formula	case	theory	remark	¹⁷O NMR quadrupolar coupling parameter C_Q [MHz]
InGaZnO<sub>4</sub> in the amorphous state	O atom (bonded to 1 In and 2 Ga; 3.82 Å from the defect) at interstitial H (charge +1; as a hydroxyl; nearest metals In at 2.4 Å, Zn at 2.5 Å, Zn at 2.6 Å, In at 2.6 Å and Ga at 2.7 Å)	LAK on r2SCAN geometries	such values missed their lab check; a learned potential made the glass	4.74